1. Rh₅Sn₃ (Cmmm): HSE06 minimum optical phonon frequency ω_min at the Γ point (imaginary modes negative) 81.34 cm⁻¹
2. Mg₂NbN₃ (C2/m): GGA-PBEsol Γ-point frequency of the computational cell's topmost phonon branch 689.7 cm⁻¹